Calculated properties

LDA on r2SCAN+rVV10 geometries gives a freestanding ZrO2 membrane with (001) faces and 3 cation layers, derived from the polar oIII polymorph (Pca2_1) (polar along c, both faces bare and identified by their as-cleaved polarity) (remark: not checked against measurements; the film left that phase as it relaxed, and what it became depends on the search) an excess energy per surface area (mean of both faces, relative to the crystal) of 1.683 J/m², an energy relative to the bulk monoclinic (P21/c) phase of 974.6 meV per cation and a vacuum level at the polarization's positive face minus that at its negative face of -0.02 eV. one-shot HSE06 on r2SCAN+rVV10 orbitals and geometries predicts that a freestanding Hf0.5Zr0.5O2 membrane with (001) faces and 4 cation layers, derived from the polar oIII polymorph (Pca2_1) (polar c axis, alternating Hf/Zr layers, bare surfaces named for the polarization before relaxation) (remark: not checked against measurements; the film left that phase as it relaxed, and what it became depends on the search) has an excess energy per surface area (mean of both faces, relative to the crystal) of 1.359 J/m² and an energy relative to the bulk monoclinic (P21/c) phase of 627.5 meV per cation.